Simulation summary

r2SCAN with half a core hole gives an O atom (neighbours Ga at 1.93 Å (which has 5 O), Zn at 2.03 Å (5 O), In at 2.12 Å (6 O), In at 2.28 Å (6 O)) in amorphous phase of InGaZnO4 (270 K/ps quench) (defect-free, quenched sample 5, rearranged to a lower form, 1 eV broadening, energy scale calibrated to ZnO's measured peak) (remark: not checked against measurements; a learned potential made the glass) a σ_peak (O K-edge absorption, 1st of 2 peaks) of 1.39 Mb and a maximum cross-section σ_max of O K-edge absorption peak 2 of 2 of 0.86 Mb.